Computed values

NaAlSbH (No. 186) by PET-OMat-S (machine-learned potential) => C44 11.99 GPa, Poisson's ratio (Hill) 0.206, longitudinal wave velocity of the polycrystalline aggregate 4.015 km s⁻¹, transverse sound velocity vt of the polycrystalline aggregate 2.443 km s⁻¹, elastic Debye temperature θD 283.3 K
LiBeBi (No. 186) by PET-OMAD-S+D3(BJ) (machine-learned potential) => C44 41.79 GPa, Poisson's ratio (Hill) 0.189, longitudinal wave velocity of the polycrystalline aggregate 3.990 km s⁻¹, transverse sound velocity vt of the polycrystalline aggregate 2.471 km s⁻¹, elastic Debye temperature θD 315.2 K
ordered Hg0.2Zn0.8S0.8Te0.2 (No. 160) by Stillinger-Weber (force field) => C44 25.02 GPa, Poisson's ratio (Hill) 0.348, longitudinal wave velocity of the polycrystalline aggregate 5.223 km s⁻¹, transverse sound velocity vt of the polycrystalline aggregate 2.521 km s⁻¹, elastic Debye temperature θD 298.1 K
CoPdAs (No. 216) by DFT-HSE06 (remark: doubtful: a missing or small moment may come from starting with too little spin, or none) => C44 54.84 GPa
SrCa2Ga3 (No. 123) by PET-OMAD-S (machine-learned potential) => C44 35.16 GPa, Poisson's ratio (Hill) 0.293
Zr2PtH2 (No. 139) by SevenNet-0 (machine-learned potential) => C44 34.18 GPa, Poisson's ratio (Hill) 0.434, longitudinal wave velocity of the polycrystalline aggregate 4.348 km s⁻¹, transverse sound velocity vt of the polycrystalline aggregate 1.488 km s⁻¹, elastic Debye temperature θD 212.3 K
Cd4Zn3Se7 (R3m) by Stillinger-Weber (force field) => C44 24.67 GPa, Poisson's ratio (Hill) 0.283, longitudinal wave velocity of the polycrystalline aggregate 4.213 km s⁻¹, transverse sound velocity vt of the polycrystalline aggregate 2.317 km s⁻¹, elastic Debye temperature θD 261.5 K
RuPtGaAl (No. 216) by DFT-HSE06 => C44 105.2 GPa, Poisson's ratio (Hill) 0.323, longitudinal wave velocity of the polycrystalline aggregate 5.356 km s⁻¹, transverse sound velocity vt of the polycrystalline aggregate 2.738 km s⁻¹, elastic Debye temperature θD 382.0 K
NbPt3 (Pm-3m) by DFT-HSE06 => C44 63.11 GPa, Poisson's ratio (Hill) 0.390, longitudinal wave velocity of the polycrystalline aggregate 4.477 km s⁻¹, transverse sound velocity vt of the polycrystalline aggregate 1.900 km s⁻¹, elastic Debye temperature θD 256.4 K
ordered Rb0.5Cs0.5ScS2 (No. 187) by PET-OMAD-S (machine-learned potential) => C44 31.46 GPa, Poisson's ratio (Hill) 0.241, longitudinal wave velocity of the polycrystalline aggregate 4.991 km s⁻¹, transverse sound velocity vt of the polycrystalline aggregate 2.913 km s⁻¹, elastic Debye temperature θD 333.1 K
NbRhPb (No. 216) by DFT-PBEsol => C44 53.44 GPa, Poisson's ratio (Hill) 0.346, longitudinal wave velocity of the polycrystalline aggregate 4.577 km s⁻¹, transverse sound velocity vt of the polycrystalline aggregate 2.218 km s⁻¹, elastic Debye temperature θD 273.3 K
Ag2TlGaO4 (No. 164) by DFT-HSE06 => C44 9.10 GPa, Poisson's ratio (Hill) 0.396
VCrNi8 (P4/m) by MACE-MPA-0 (machine-learned potential) => C44 131.7 GPa, Poisson's ratio (Hill) 0.303, longitudinal wave velocity of the polycrystalline aggregate 6.200 km s⁻¹, transverse sound velocity vt of the polycrystalline aggregate 3.297 km s⁻¹, elastic Debye temperature θD 491.1 K
SrZrN2 (No. 166) by PET-OMAD-S (machine-learned potential) => C44 106.6 GPa, Poisson's ratio (Hill) 0.200, longitudinal wave velocity of the polycrystalline aggregate 7.122 km s⁻¹, transverse sound velocity vt of the polycrystalline aggregate 4.361 km s⁻¹, elastic Debye temperature θD 591.7 K
NaGaGe (No. 194) by SevenNet-l3i5 (machine-learned potential) => C44 5.26 GPa, Poisson's ratio (Hill) 0.327, longitudinal wave velocity of the polycrystalline aggregate 3.546 km s⁻¹, transverse sound velocity vt of the polycrystalline aggregate 1.799 km s⁻¹, elastic Debye temperature θD 206.9 K
Pd2AuZn3 (No. 123) by PET-OMAD-S (machine-learned potential) => C44 67.95 GPa, Poisson's ratio (Hill) 0.370, longitudinal wave velocity of the polycrystalline aggregate 4.128 km s⁻¹, transverse sound velocity vt of the polycrystalline aggregate 1.876 km s⁻¹, elastic Debye temperature θD 259.8 K
AuCuIn2Te4 (No. 121) by DFT-PBEsol => C44 24.75 GPa, Poisson's ratio (Hill) 0.342, longitudinal wave velocity of the polycrystalline aggregate 3.337 km s⁻¹, transverse sound velocity vt of the polycrystalline aggregate 1.635 km s⁻¹, elastic Debye temperature θD 173.9 K
Sc3Pb2 (No. 166) by PET-OMAD-S (machine-learned potential) => C44 38.59 GPa, Poisson's ratio (Hill) 0.249, longitudinal wave velocity of the polycrystalline aggregate 3.670 km s⁻¹, transverse sound velocity vt of the polycrystalline aggregate 2.122 km s⁻¹, elastic Debye temperature θD 237.3 K
Na5PS (P4/mmm) by PET-OMat-S (machine-learned potential) => C44 33.86 GPa, Poisson's ratio (Hill) 0.136, longitudinal wave velocity of the polycrystalline aggregate 5.709 km s⁻¹, transverse sound velocity vt of the polycrystalline aggregate 3.705 km s⁻¹, elastic Debye temperature θD 429.3 K
LiSr2NSe (P4/mmm) by PBEsol+D3 => C44 33.51 GPa, Poisson's ratio (Hill) 0.203, longitudinal wave velocity of the polycrystalline aggregate 5.175 km s⁻¹, transverse sound velocity vt of the polycrystalline aggregate 3.159 km s⁻¹, elastic Debye temperature θD 377.6 K
CuScCl4 (No. 82) by PET-OMAD-S (machine-learned potential) => C44 7.14 GPa, Poisson's ratio (Hill) 0.147, longitudinal wave velocity of the polycrystalline aggregate 2.103 km s⁻¹, transverse sound velocity vt of the polycrystalline aggregate 1.353 km s⁻¹, elastic Debye temperature θD 148.3 K
Y2CuAl (No. 225) by HISS => C44 52.10 GPa, Poisson's ratio (Hill) 0.241, longitudinal wave velocity of the polycrystalline aggregate 5.078 km s⁻¹, transverse sound velocity vt of the polycrystalline aggregate 2.965 km s⁻¹, elastic Debye temperature θD 344.3 K
RbCd4P2Bi (R-3m) by MACE-MPA-0 (machine-learned potential) => C44 13.30 GPa, Poisson's ratio (Hill) 0.309, longitudinal wave velocity of the polycrystalline aggregate 3.008 km s⁻¹, transverse sound velocity vt of the polycrystalline aggregate 1.581 km s⁻¹, elastic Debye temperature θD 172.1 K
V2NP (No. 194) by PET-OMAD-S (machine-learned potential) => C44 167.4 GPa, Poisson's ratio (Hill) 0.280, longitudinal wave velocity of the polycrystalline aggregate 8.138 km s⁻¹, transverse sound velocity vt of the polycrystalline aggregate 4.500 km s⁻¹, elastic Debye temperature θD 678.5 K